Calculated properties

compound & symmetry & system & functional & remark & lowest optical phonon at the zone centre (negative if imaginary) [cm⁻¹] \\
\hline
hcp lithium & P6₃/mmc & +3.6% shear strain between [11-20] and [1-100] & MEAM (force field) & - & 116.8 \\
CuIn2SnO6 & P-6m2 & - & MACE-MPA-0 (machine-learned potential) & - & -32.46 \\
BiSbI6 & - & sheet, +1.6% biaxial strain in its plane & DFT (LDA) & - & 27.05 \\
NiAl & P4/mmm & on the lattice of TiAl & PET-OMat-S (machine-learned potential) & - & 43.62 \\
In₅PAs₄ & I4̄ & - & PBE+D3(BJ) & - & 57.11 \\
hexagonal cadmium selenide & - & - & SevenNet-0+D3(BJ) (machine-learned potential) & - & 32.25 \\
Ti4AgCu3 & Amm2 & - & EAM (force field) & doubtful: it relaxed to a cell whose proportions differ from the given one's by over 8% & 73.69 \\
MgCuO2 & Cm & - & MACE-MPA-0 (machine-learned potential) & - & 80.79 \\
LaNi₂PbSi & I4mm & - & PET-OMat-S (machine-learned potential) & - & -34.99 \\
BeS2 & Cccm & +4.5% biaxial strain in the (001) plane & DFT-PBEsol & - & 129.0 \\
ZrSiC₂ & P6₃mc & - & SevenNet-0 (machine-learned potential) & - & 68.06 \\
CaZnO₂ & P4̄m2 & - & DFT-PBE & - & 102.8 \\